Calculated properties

- Na4PtIn3O8 (space group C2/m): HSE06 hybrid DFT calculated bandgap 2.22 eV
- MgZrMn4 (space group F-43m): r2SCAN meta-GGA average volume per atom 16.5 Å^3/atom
- Ni<sub>9</sub>AlAs<sub>2</sub> (space group P4/mmm, no. 123): r2SCAN meta-GGA absolute value of the nuclear quadrupole coupling constant of arsenic 8.90 MHz, highest nuclear quadrupole resonance frequency of arsenic 4.45 MHz
- KAgCeCl<sub>6</sub> (space group P-31c, no. 163): r2SCAN+rVV10 EFG tensor eigenvalue V<sub>zz</sub> for Cl -4.18 ×10²¹ V/m², asymmetry parameter of the electric field gradient at Cl 0.04, absolute value of the nuclear quadrupole coupling constant of chlorine 8.26 MHz, highest nuclear quadrupole resonance frequency of chlorine 4.13 MHz